DFT results

formula; symmetry; system; functional; remark; result
Cu₂O (copper oxide); Pn3̄m; H–H defect pair (Hᵢ–Hᵢ), most stable geometry for each charge state; HSE06; not checked against measurements; "relaxation volume in charge state +1 with the Fermi level at the valence band maximum 16.7 Å³; Ω_rel for q = +1 with EF at the conduction-band minimum 20.5 Å³"
gas-phase dissociation SnH3(vinyl)⁻ → SnH2(vinyl)⁻ + H; -; -; ωB97M-V//ωB97X-D3(BJ); "not checked against measurements; the ion is at best metastable"; ΔE_diss(0 K) 0.81 eV
4H-SiC; -; interstitial W atom (Wᵢ), 4H polytype, charge +1, spin 1/2, about C3v symmetry, nucleus: Si with 4 C at 1.77 to 2.05 Å and 1 W at 2.21 Å, 2.21 Å from the atom with the most spin, mean of 3 alike; HSE06; the isotropic part lacks core polarization; "Fermi-contact hyperfine coupling a for silicon-29 13.0 MHz; axial component b of the ²⁹Si hyperfine tensor (A∥ = a + 2b) -1.58 MHz"
Si-I; -; Li–Sn defect pair (Liᵢ–Sn_Si), in the q = +1 charge state; r2SCAN; "such values missed their lab check; one k-point can split like atoms by about 0.3 eV; the frozen core may make Si's shifts 10 to 20% too large"; "Si 2p ΔBE (initial state, defective minus perfect crystal, 2-atom average at 2.1 Å from the defect center) 0.41 eV; Si 2p ΔBE (initial state, defective minus perfect crystal, 4-atom average at 3.1 Å from the defect center) 0.44 eV; Si 2p ΔBE (initial state, defective minus perfect crystal, 2-atom average at 3.4 Å from the defect center) 0.53 eV; Si 2p ΔBE (initial state, defective minus perfect crystal, 2-atom average at 3.5 Å from the defect center) 0.18 eV; Si 2p XPS binding energy shift from the pristine host (initial-state approximation, one atom 4.1 Å away from the defect center) 0.45 eV; Si 2p ΔBE (initial state, defective minus perfect crystal, 3-atom average at 4.9 Å from the defect center) 0.21 eV"
wurtzite ZnO; -; substitutional C impurity at the O site (C_O), charge -1, spin 1/2, about C1 symmetry, nucleus: O with 4 Zn at 1.95 to 2.03 Å, 3.22 Å from the atom with the most spin; PBEsol on HSE06 geometries; -; "isotropic ¹⁷O HFCC -15.4 MHz; ¹⁷O anisotropic HFCC A_aniso (A∥ = A_iso + 2A_aniso) -5.52 MHz; ¹⁷O NQCC 0.49 MHz; local spin population from Voronoi analysis 0.034 electrons"
Mo; Im3̄m; isolated 2.28 nm thick (111) slab, decomposed using atomic-sphere projections, conduction along [101̄] at 300 K, film of 25 atomic planes; r2SCAN; -; "relative contribution of atomic layer 7 from the top to the ballistic conductance 3.2 %; relative contribution of atomic layer 8 from the top to the ballistic conductance 4.3 %; relative contribution of atomic layer 9 from the top to the ballistic conductance 3.5 %; relative contribution of atomic layer 10 from the top to the ballistic conductance 4.5 %; relative contribution of atomic layer 11 from the top to the ballistic conductance 3.8 %; relative contribution of atomic layer 12 from the top to the ballistic conductance 4.2 %"
isolated neutral C–Y atom pair; -; in the lowest electronic state located; scalar-relativistic r2SCAN; -; "highest occupied orbital eigenvalue εH at 0.125 Å -4.37 eV; highest occupied orbital eigenvalue εH at 0.15 Å -4.38 eV; highest occupied orbital eigenvalue εH at 0.2 Å -4.43 eV; highest occupied orbital eigenvalue εH at 0.25 Å -4.33 eV; highest occupied orbital eigenvalue εH at 0.3 Å -4.17 eV; highest occupied orbital eigenvalue εH at 0.35 Å -4.00 eV"
a-In–Ga–Zn–O with cation ratio In:Ga:Zn = 2:1:2; -; "O atom (bonded to 1 In and 2 Ga; 3.77 Å from the defect) at interstitial H (charge -1; as H on metal; nearest metals Zn at 1.7 Å, Zn at 1.7 Å, In at 2.7 Å, In at 3.2 Å and Zn at 3.4 Å)"; HSE06 on r2SCAN geometries; "such values missed their lab check; a learned potential made the glass; usually not the lowest form at this charge"; nuclear quadrupole coupling constant C_Q of ¹⁷O 3.74 MHz
the first intermediate in the aqueous cleavage of the Ge-Si bond of GeHF2-SiH3 (a cluster model of SiGe) by HF2⁻; -; "3 further explicit waters, etchant at 1 mol/L, associative path; at this point: adduct"; B3LYP-D4/C-PCM; -; length of the Ge–Si bond to the leaving group 2.393 Å
rutile TiO2 with 1 Te for Ti in 16 formula units; -; stress-free, space group Cm, the ideal rutile cell's axes a ≤ b; PBEsol; "the same calculation in r2SCAN+rVV10 missed its lab check; functionals disagree on how polar it is; the cell is polar, so this may be a frozen ferroelectric's response; undoped rutile TiO2 comes out much too soft"; "frequency of the soft mode polarized along a 23 cm^-1; soft phonon frequency for polarization along b 23 cm^-1; soft-mode frequency along the c axis 46 cm^-1; soft-mode fraction of the ionic dielectric tensor component ε_ion,aa 0.19; proportion of the ionic dielectric response along b arising from the soft phonon 0.19; fractional soft-mode contribution to ε_ion along c 0.37"
polar orthorhombic (Pca21) HfO2 with Sr on 6.25% of the cation sites and compensating vacancies on 3.12% of the O sites, with the dopants filling adjacent cation planes in turn, normal to the polar phase's b axis; -; stress-free, Hf30Sr2O62 cell; r2SCAN+rVV10; -; "ECN(Sr) 6.9; d_mean(Sr), bond length 2.477 Å; ECN(Hf) 6.5; d_mean(Hf), bond length 2.122 Å; ECN(O) 3.3; d_mean(O), bond length 2.124 Å"
the gas-phase dissociative ionization e⁻ + RuH(CO) → Ru(CO) + H⁺ + 2 e⁻; -; -; r2SCAN-D4//ωB97X-D3(BJ); not checked against measurements; minimum energy thermochemically required for the reaction at 0 K 16.44 eV
gaseous MoH5⁺; -; triplet, rearranged, cation of: molybdenum pentahydride; ωB97X-D3(BJ); -; "ZPE 1.012 eV; smallest harmonic wavenumber 354 cm^-1; highest harmonic vibrational frequency 2887 cm^-1"
gaseous Sn(allyl)Cl3⁻; -; doublet, in loosely held pieces, anion of: (allyl)trichlorotin; ωB97X-D3(BJ); -; "q_Hirshfeld(Sn) 0.20 e; minimum Hirshfeld charge on a single Cl atom -0.39 e; highest q_Hirshfeld among the Cl atoms -0.35 e; Hirshfeld spin density on Sn 0.01; minimum Hirshfeld spin population on any Cl atom 0.00; highest Hirshfeld spin population among the chlorine atoms 0.01"
CO adsorbed at the bare (010) face of β-Ga₂O₃; -; non-dissociative adsorption, θ = 0.73 nm⁻²; RPBE-D3//r2SCAN+rVV10; "the surface is metastable, as it has a lower form; a bond of the surface opens"; binding energy to the surface (negative if bound) -1.21 eV
amorphous ternary oxide containing gallium and zinc in a mole ratio of 5 to 1; -; "O atom (bonded to 3 Ga; 2.69 Å from the defect) at interstitial H (charge -1; as a hydroxyl; nearest metals Ga at 2.6 Å, Zn at 2.7 Å, Ga at 3.1 Å, Ga at 3.2 Å and Ga at 3.3 Å)"; LAK on r2SCAN geometries; "such values missed their lab check; a learned potential made the glass; metals trap two of the electrons, and in HSE06 such forms are almost never as stable as charge +1; includes a lasting rearrangement of the glass"; nuclear quadrupole coupling constant C_Q of ¹⁷O 4.30 MHz
aqueous Al-O scission with NH₃ as the etching species (Al(OH)₂(H₂O)-OAl(OH)₂(H₂O) cluster for Al₂O₃); -; 3 additional explicit water molecules, 1 M etchant, pathway in which the metal first binds the incoming group; LC-ωPBE-D3(BJ)/SMD//B3LYP-D4; "this method missed its lab check; the change with temperature is unreliable; the metal has fewer neighbors than in many solids, so may react far more easily than its film; the metal may hold too few waters; ωB97M-V's barriers on metals are below measured ones; forms with a further bridge, which can be much lower, were left out"; log10 of the reaction rate per bond in 1/s from the Eyring equation at 80 °C with 1 M etchant 5.1
reaction Cu(dmap)2* → Cu(CH3N(CH3)CH2CH(CH2)O)(dmap)* + H* on Al-terminated θ-CuAl2(001) precovered with 21.9 Cu per nm²; -; 1.83 nm² cell, dmap: 1-dimethylamino-2-propoxide; rev-vdW-DF2; "this method missed its lab check on clean surfaces' barriers; the surface itself rearranges; a bond is so stretched that an adsorbate may be little more than its pieces; the layer has a lower arrangement that the search missed; the barrier may be far too high, as the path may not begin at the reactant's lowest pose; the layer rearranges into a lower form than its reference; the layer is metastable"; forward activation barrier from the adsorbed reactant 1.94 eV
gas-phase reaction Mo(OiPr)4 → MoH(OiPr)3 + Me2CO; -; -; r2SCAN-D4//PBE0-D3(BJ); "not checked against measurements; a ground state's spin is unsure"; ΔH_rxn at 298 K 114.4 kJ/mol
polar orthorhombic (Pca21) Hf0.5Zr0.5O2 with Gd on 12.5% of the cation sites and Nb on 12.5% of the cation sites; -; stress-free, one quasi-random Hf12Zr12Gd4Nb4O64 cell; PBEsol; -; "orientationally averaged static dielectric constant, clamped cell 27.5; clamped static relative permittivity along a (long axis) 23.4; static relative permittivity εr along the b axis at constant strain 30.4; clamped static relative permittivity along the polar axis c 28.6"
isolated neutral Mg–Cu atom pair; -; lowest-energy electronic solution found, vs. two non-interacting atoms; scalar-relativistic Hartree-Fock; not checked against measurements; "pair potential V(r) at r = 0.45 Å 939.7 eV; pair potential V(r) at r = 0.5 Å 690.0 eV; pair potential V(r) at r = 0.6 Å 395.9 eV; pair potential V(r) at r = 0.7 Å 241.5 eV; pair potential V(r) at r = 0.8 Å 147.5 eV; pair potential V(r) at r = 0.9 Å 88.99 eV"
Al(Me-amd)(CH3)2 adsorbed on Ru(10-11); -; Me-amd: N,N'-dimethylacetamidinate; detailed balance with unit sticking on r2SCAN+rVV10//rev-vdW-DF2; "the same calculation in rev-vdW-DF2 missed its lab check on binding energies; some starts fell apart, so it may be short-lived"; "log10(k_des/s⁻¹) at 200 °C -16.1; log10(k_des/s⁻¹) at 300 °C -9.3; log10(k_des/s⁻¹) at 400 °C -4.6"
wurtzite GaN alloyed with Zn and Si at 16.7% and 16.7% of the cation sites, respectively; -; (0001) film, -2% biaxial strain, one Ga₃₂Zn₈Si₈N₄₈ SQS, single-domain; PBEsol; not checked against measurements; "e33 0.50 C/m²; e31 -0.63 C/m²; e15 -0.39 C/m²; clamped-film piezoelectric coefficient e31,f -0.76 C/m²"
wurtzite GaN; P6₃mc; vacancy–O defect pair (V_Ga–O_N), charge +1, spin 3/2, about Cs symmetry, nucleus: Ga with 4 N at 1.93 to 1.94 Å, 1.93 Å from the atom with the most spin, mean of 2 alike, the lower in isotropic coupling's size of 2 such; PBEsol on HSE06 geometries; "a state with opposed spins is lower; the ground state is unsure; the isotropic part lacks core polarization"; "⁶⁹Ga isotropic hyperfine coupling -30.8 MHz; dipolar hyperfine coupling T(⁶⁹Ga) (A∥ = A_iso + 2T) -0.62 MHz"